Calculated properties

According to RPBE//rev-vdW-DF2, N2O adsorbed on Mo(110) precovered with 2.9 (CH3)3CN per nm² (1.75 nm² cell) (remark: the same calculation in rev-vdW-DF2 missed its lab check on clean surfaces; an adsorbed state may be short-lived; it may split as it lands) has a binding energy to the surface (negative if bound) of -1.23 eV.

According to rev-vdW-DF2//r2SCAN+rVV10, atomic Br on the unpassivated (-111) facet of m-HfO2 (adsorbate surface density 0.76 × 10¹⁸ m⁻²) (remark: not checked against measurements) has a ΔE_ads (negative means binding) of -1.18 eV and an adsorption energy referenced to half a gas-phase Br2 molecule of 0.06 eV.